{"formula": "tetragonal Ca₄As₂O (001)/cubic BaSnO₃ (100) junction", "xc": "r²SCAN+rVV10 with HSE06 band edges", "Ev(Ca₄As₂O) - Ev(BaSnO₃) [eV]": 3.21, "Ec(Ca₄As₂O) - Ec(BaSnO₃) [eV]": 2.49}